## ScSi on GaAs(001)
r²SCAN with HSE06 band edges results
remark: this method failed a lab check: a barrier's change between two contacts on one III–V crystal; this method failed a lab check: a barrier's change between two nitrides or other such compounds on Si or Ge
n-type SBH: 0.342 eV
p-type SBH: 0.883 eV

## Ir4BeZn2Ga (#123), partner: Cu(111), face: (0 0 1)
r²SCAN+rVV10 results
adhesion energy per unit area on Cu(111) calculated with r2SCAN+rVV10: 4.25 J/m2

## rhombohedral Al2O3(0001) deposited on RbHoSe2(0001), fit 2
r²SCAN+rVV10 results
work of separation W_sep: 0.405 J/m2
shortest distance across the interface: 2.76 Å
potential step due to the interface dipole: 1.34 eV

## AlPO4(0001) deposited on SiO2(101) [P41212]
r²SCAN+rVV10 results
shortest distance across the interface: 1.66 Å

## KCl(100) deposited on ScN(100)
r²SCAN+rVV10 results
work of separation W_sep: 0.334 J/m2
shortest distance across the interface: 2.96 Å
potential step due to the interface dipole: -1.04 eV

## interface of GaN with AlGaN (Al fraction 0.75), pseudomorphic on Al0.5Ga0.5N(10−10)
HSE06 with spin–orbit coupling results
remark: this method failed a lab check: barrier for holes
valence band step from Al0.75Ga0.25N to GaN: 0.674 eV

## Ti4GeC5 (#156)
r2SCAN results
calculated density: 5.08 g/cm^3
E_coh per atom: 6.55 eV atom⁻¹
total density of states (TDOS) at EF: 0.307 per eV per atom

## Fm-3m CdF2(110) on R-3 Y6WO12(10-11), fit 2
r²SCAN+rVV10 with HSE06 band edges results
valence band step from Y6WO12 to CdF2: -3.06 eV
conduction band step from Y6WO12 to CdF2: -2.26 eV

## Fm-3m SrS(100) on Pm-3m SrTiO3(110), fit 2
r²SCAN+rVV10 results
work of separation W_sep: 0.534 J/m2
shortest distance across the interface: 2.41 Å
potential step due to the interface dipole: -0.703 eV

## a-Si0.7Al0.3O1.85/4H-SiC gate stack
r²SCAN with hybrid band edges results
remark: a learned potential made the glass
valence band step from Si0.7Al0.3O1.85 to 4H-SiC: 3.39 eV

## FePt(100) deposited on rhombohedral LaAlO3(10-14)
r²SCAN+rVV10 results
remark: this method failed a lab check: work of separation
work of separation W_sep: 1.64 J/m2

## GaO2H(100) deposited on Ba3MgNb2O9(01-11)
r²SCAN+rVV10 results
work of separation W_sep: 1.05 J/m2
shortest distance across the interface: 0.971 Å
potential step due to the interface dipole: 2.06 eV

## ZnO(10-10)/ZnGeN2(100) heterojunction
r²SCAN+rVV10 with HSE06 band edges results
valence band step from ZnGeN2 to ZnO: -0.832 eV
conduction band step from ZnGeN2 to ZnO: -1.57 eV

## TiVC2 (R-3m)
r2SCAN results
magnetic moment: 0.00 μB/atom

## Ir3Al/a-Al2O3
r²SCAN with HSE06 band edges results
remark: a learned potential made the glass; doubtful
p-type SBH: 3.86 eV

## YMg(100) deposited on NiSi(001)
r²SCAN+rVV10 results
work of separation W_sep: 3.52 J/m2
shortest distance across the interface: 2.67 Å
junction contact potential: -1.76 eV

## vertical In2Se3-oct/WSSe heterostructure of monolayers
r²SCAN+rVV10 with HSE06 band edges results
remark: unreliable, as it has next to no gap; this method failed a lab check: barrier for holes
valence band step from In2Se3-oct to WSSe: 1.36 eV

## RbAlF4(001)/GeAsSe(001) heterojunction
r²SCAN+rVV10 with HSE06 band edges results
valence band step from GeAsSe to RbAlF4: -1.45 eV
conduction band step from GeAsSe to RbAlF4: 5.94 eV

## Ti(0001) deposited on CuAlSe2(103)
r²SCAN+rVV10 results
remark: this method failed a lab check: work of separation
work of separation W_sep: 2.71 J/m2

## interface of ZnO with CdZnO (Cd fraction 0.1875), pseudomorphic on Cd0.125Zn0.875O(0001)
HSE06 with spin–orbit coupling results
conduction band step from ZnO to Cd0.1875Zn0.8125O: -0.427 eV
theoretical energy gap of ZnO: 2.48 eV
theoretical energy gap of Cd0.1875Zn0.8125O: 1.94 eV

## C2/c Li3TaO4(001) on P42/ncm AuBr(001)
r²SCAN+rVV10 with HSE06 band edges results
valence band step from AuBr to Li3TaO4: -1.71 eV
conduction band step from AuBr to Li3TaO4: 1.94 eV

## Li3PO4(101)/BaHfN2(001) heterojunction
r²SCAN+rVV10 with HSE06 band edges results
valence band step from BaHfN2 to Li3PO4: -4.85 eV
conduction band step from BaHfN2 to Li3PO4: 0.970 eV

## YBO3(100) deposited on cubic ZrO2(110)
r²SCAN+rVV10 results
work of separation W_sep: 1.73 J/m2
shortest distance across the interface: 2.23 Å
potential step due to the interface dipole: -0.425 eV

## Nb(110)/CaTiO3(100) (orthorhombic perovskite type)
r²SCAN+rVV10 results
interfacial spacing d: 1.30 Å